First-principles data

orthorhombic ordered Ta0.5Nb0.5B2 [Cmmm] | DFT-LDA (remark: doubtful: it includes the strain energy of another functional's geometry) | total-energy difference E − E(ordered P6/mmm) -0.508 meV atom⁻¹
MgSiB4 [Immm] | TM (remark: doubtful: it includes the strain energy of another functional's geometry) | total-energy difference E − E(ordered P6/mmm) -7.261 meV atom⁻¹
hexagonal YSiGe [P-6m2], P-6m2 order with 33% unlike pairs | DFT (r2SCAN) | total-energy difference E − E(ordered P6/mmm) 0.858 meV atom⁻¹